First-principles data

| formula | symmetry | system | functional | remark | result |
|---|---|---|---|---|---|
| amorphous In-Ga-Zn oxide (In:Ga:Zn = 1:1:4) | - | O atom (bonded to 1 In and 3 Zn; to 1 In and 2 Zn without the defect; 2.78 Å from the defect) at interstitial H (charge -1; as a hydroxyl; nearest metals Ga at 2.5 Å, Zn at 2.6 Å, Zn at 2.6 Å, Zn at 2.9 Å and Ga at 2.9 Å) | r²SCAN | not checked against measurements; a learned potential made the glass; it may ionize in a larger cell; metals trap two of the electrons, and in HSE06 such forms are almost never as stable as charge +1; without the cell's charged background, about 0.2 eV higher per unit of positive charge; with the core hole its sign may differ | initial-state O 1s binding-energy shift (relative to its element's mean in the defect-free film) -0.19 eV; initial-state O 1s binding-energy shift (relative to the same atom without the defect) -0.14 eV |
| lanthanum disilicide (LaSi2) | I41/amd, #141 | Va(Si)–N(i) complex, in a hole beside the vacant site | r²SCAN | - | relaxation volume (216-site supercell) 5.1 Å³; distance from the defect atom to the nearest Si atom 1.75 Å; distance from the N defect atom to the center of the vacant site 2.61 Å; Bader charge of the N defect atom -1.92 e |